Formula  Case  Theory  Remark  Result
α-cristobalite SiO2(101) surface with 4.9 single silanol groups per nm²  O atom (in C6H18N3O3Sn; bonded to O and C; accepting an H bond from O) of the adsorbed product of the step O-Sn(NMe2)3* + O3 → O-Sn(NMe2)2(NMeCH2-OOOH)* (earlier: Sn(NMe2)4 binds at O-H and loses NMe2 as HNMe2), coverage 0.61 × 10¹⁴ cm⁻²  r²SCAN on r²SCAN+rVV10 geometries  the product may have lower forms; less sure, as electrons probably drifted into a level that the hole pulls down  Bader charge of O (with the core hole, counting its charge) -0.33 e; adsorbate's gain of Bader electrons with the core hole (which overstates the charge transfer) 0.09
low-density amorphous structure of InGaZnO4 at 5.24 grams per cubic centimetre  O atom (bonded to 2 Ga and 1 Zn; 2.72 Å from the defect) at interstitial H (charge +1; as a hydroxyl; nearest metals In at 2.6 Å, In at 2.7 Å, Ga at 3.0 Å, Ga at 3.1 Å and Zn at 3.1 Å)  LAK on r²SCAN geometries  such values missed their lab check; a learned potential made the glass  quadrupole coupling C_Q of ¹⁷O 4.32 MHz
monoclinic HfO2  C(O) defect, O site type: 3 × Hf at mean 2.08 Å, spin polarization 0 μB at q = +6 and 1 μB at q = +5  r²SCAN  it has rearranged away from the named sites; one charge is never the lowest (negative U); an unsure charge correction; such energies were too low in their lab check  vertical emission energy if radiative (electron capture at charge +6) 1.13 eV
Ru(CCHCHCHCH)(C2H5)(CO)2 (with cyclic CCHCHCHCH) adsorbed on the Ru(10-15) slab  -  r²SCAN+rVV10//rev-vdW-DF2  the same calculation in rev-vdW-DF2 missed its lab check  formation energy (against Ru(s), CH4(g), H2O(g) and H2(g)) 7.49 eV
Mo(110) slab with a p(2×1) array of O adatoms in threefold-coordinated hollows (½ monolayer)  surface Mo atom (bonded to O and 10 Mo, and to O of the adsorbate; 1.1 Å below the adsorbate-free surface's top heavy atom) beside intact adsorbed H2O2, coverage 0.89 × 10¹⁴ cm⁻²  PBEsol ΔSCF on r²SCAN+rVV10 geometries  at best metastable, as a reacted form is lower  core-level Mo 3d5/2 binding energy (from the Fermi level, calibrated to one measured line) 228.05 eV; core-level Mo 3d5/2 binding-energy shift (relative to the substrate's own line) 0.15 eV